We ran r2SCAN on HSE06 geometries on F_O–F_O in rutile titanium dioxide (charge +1, spin 1/2, about C1 symmetry, nucleus: O with 3 Ti at 1.90 to 2.03 Å, 2.03 Å from the atom with the most spin) (remark: this charge is never the stable one) and found that its ¹⁷O quadrupolar coupling constant CQ is 1.23 MHz and its atomic spin population (Voronoi partitioning) is 0.008 electrons.

When the reaction Ca-O + HF → Ca-F + H-O of one molecule with one Ca-O bond in CaMgSi2O6 glass (attack at Ca in 7-fold O coordination, breaking a typical 2.43 Å bond to O, which has 1 Si and 3 Ca nearest neighbors and bond angles of 105°, 110° and 117° with that bond) is calculated with PBE0-D3(BJ) on r2SCAN+rVV10 geometries (remark: not checked against measurements; a learned potential made the glass; other bonds change too; the search is unsure in glasses with a metal), the energy of the pre-reaction complex relative to the gas-phase molecule and the bare glass is -0.58 eV.